Q: What does r²SCAN on r²SCAN+rVV10 geometries give for a Ru atom (bonded to 10 C) of intact adsorbed Ru(EtCp)2 on hydroxylated monoclinic ZrO2(-111), with 4.5 bridging OH per nm² (coverage 0.75 per nm²)?
A: The Bader charge of Ru (ground state) is 0.60 e, the Bader charge of Ru (with the core hole, counting its charge) is 0.37 e and the adsorbate's gain of Bader electrons with the core hole (which overstates the charge transfer) is 0.08.

Q: What does r²SCAN on r²SCAN+rVV10 geometries give for a Ru atom (in O4Ru; bonded to 4 O) of reacted RuO4 (inserted into a surface Si-Si bond) on bare Si(100), with buckled dimers (p(2×2)) (coverage 0.85 per nm²) (remark: other products may be lower)?
A: The Bader charge of Ru (ground state) is 1.15 e and the local spin moment of Ru (ground state) is 1.65 μB.

Task: estimate the r²SCAN on r²SCAN+rVV10 geometries result for a surface Ru atom (bonded to 9 Ru, and to O of the adsorbate; 1.2 Å below the adsorbate-free surface's top heavy atom) beside intact adsorbed BuPO3H2 on (0001) face of ruthenium with 25% of its hcp hollows filled by oxygen in a 2×2 superstructure (coverage 0.57 per nm²).
Answer: Bader charge of Ru (ground state) 0.21 e and Bader charge of Ru (with the core hole, counting its charge) -0.10 e

Task: estimate the r2SCAN meta-GGA result for Ru diffusion via vacancies in ScAl intermetallic (No. 221) (starting from Ru on Sc's site and a vacancy of Sc, whose lowest pair has Ru moved to Al's site).
Answer: Bader charge of Ru (in the lowest state) -2.17 e, magnetic moment of Ru (in the lowest state) 0 μB, relaxation volume (in the lowest state) -23.5 Å³, shortest Ru-Al distance (in the lowest state) 2.72 Å and shortest Ru-Sc distance (in the lowest state) 2.81 Å

Task: estimate the r2SCAN meta-GGA result for Ru diffusion via vacancies in OsAl intermetallic (No. 221) (on Al's site, paired with a vacancy of Al).
Answer: Bader charge of Ru (at the transition state) 0.20 e, magnetic moment of Ru (at the transition state) 1.39 μB, relaxation volume (at the transition state) 3.4 Å³, shortest Ru-Os distance (at the transition state) 2.56 Å and shortest Ru-Al distance (at the transition state) 2.97 Å